Computed values

Q: What does PBEsol give for AlN:La (4.17 cat%), layered hexagonal structure with the layers fixed flat (zero pressure, one Al46La2N48 SQS) (remark: not checked against measurements)?
A: The a-axis lattice constant is 3.339 angstrom and the c is 4.242 angstrom.

Q: What does r²SCAN give for zincblende Ga0.75Sc0.25N with 4.17% Gd cation substitution (zero pressure, one Ga34Sc12Gd2N48 SQS) (remark: not checked against measurements)?
A: The a-axis lattice constant is 4.627 angstrom.

Q: What does r2SCAN+rVV10 give for layered hexagonal (held flat) AlN with Lu on 16.7% of the cation sites (clamped to the wurtzite phase's (0001) plane at +1% biaxial strain, one quasi-random Al40Lu8N48 cell) (remark: not checked against measurements)?
A: The a-axis lattice constant is 3.239 angstrom and the c is 4.507 angstrom.

Task: estimate the r²SCAN result for ZnO with dual cation substitution by Li (4.17%) and In (4.17%) in the layered-hexagonal (h-BN-type) phase, layers held planar (zero pressure, one Zn44Li2In2O48 SQS) (remark: not checked against measurements).
Answer: a-axis lattice constant 3.430 angstrom and c 4.480 angstrom